First-principles data

[ωB97X-D3(BJ)] gaseous SiF4(NMe3)⁺, doublet, in loosely held pieces, cation of: tetrafluoro(trimethylamine)silicon: zero-point energy = 3.616 eV
[r²SCAN with semicore states] amorphous InGaZnO4 of low density (5.24 g/cm³), In atom (bonded to 5 O at 2.09 to 2.20 Å), defect-free, quenched sample 5 (remark: such values missed their lab check, which had only other elements; a learned potential made the glass): quadrupole coupling C_Q of ¹¹⁵In = -246 MHz
[scalar-relativistic r²SCAN] isolated neutral Zn–Nb atom pair, state: lowest found, ratio: interaction energy / unscreened nuclear repulsion energy (remark: not checked against measurements): screening function (0.7 Å apart) = 0.0227, screening function (0.8 Å apart) = 0.0151, screening function (0.9 Å apart) = 0.0104, screening function (1 Å apart) = 0.00736, screening function (1.1 Å apart) = 0.00522, screening function (1.2 Å apart) = 0.00370
[r2SCAN meta-GGA] monoclinic zirconia, Al_Zr, charge state -1 (remark: such values missed their lab check, which had only other elements): initial-state Zr 3d binding-energy shift from the perfect crystal (one atom 3.1 Å from the defect's centre) = -0.28 eV, initial-state Zr 3d binding-energy shift from the perfect crystal (one atom 3.3 Å from the defect's centre) = -0.19 eV, initial-state Zr 3d binding-energy shift from the perfect crystal (mean over 2 atoms 3.4 Å from the defect's centre) = -0.18 eV, initial-state Zr 3d binding-energy shift from the perfect crystal (one atom 3.6 Å from the defect's centre, the lower in value of 2 sorts there) = -0.38 eV, initial-state Zr 3d binding-energy shift from the perfect crystal (one atom 3.6 Å from the defect's centre, the higher in value of 2 sorts there) = -0.29 eV, initial-state Zr 3d binding-energy shift from the perfect crystal (one atom 3.8 Å from the defect's centre) = -0.37 eV
[HSE06-D3//r²SCAN+rVV10] MoCl5 on a-SiO2 with 2.1 OSiMe3 and 2.1 OH per nm², intact molecule, surface coverage 0.69 nm^-2 (remark: not checked against measurements; distant slab atoms move, so it may depend on the cell's size; one small patch, and a learned potential made the glass; the surface is metastable, as it has a lower form): adsorption energy (negative if bound) = -0.95 eV
[rev-vdW-DF2] *CHCHCCH → *CHCCHC + *H over Cu(111): C-H distance in the transition state (breaking bond) = 1.80 Å, magnitude of the transition state's imaginary frequency (rigid slab) = 894 cm-1, net Bader charge on the adsorbate in the transition state = -1.07 e, zero-point correction to the forward barrier = -0.17 eV
[RPBE//rev-vdW-DF2] decomposition of Ta(N(CH3)2)5* to Ta(N(CH3)2)4* and N(CH3)2* on the aluminum-terminated (110) surface of Al3Ta: energy of the transition state relative to the gas-phase reactant = 2.07 eV
[PBEsol ΔSCF on r²SCAN+rVV10 geometries] bare Co(0001) surface, C atom (in C4H4S; bonded to H, C and S, and to Co of the surface) of reacted thiophene (rearranged), θ = 1.19 nm⁻² (remark: not checked against measurements; other products may be lower): core-level C 1s binding-energy shift (relative to C bonded to H, C and S in gaseous thiophene, after adding the adsorbate-free surface's work function) = -1.42 eV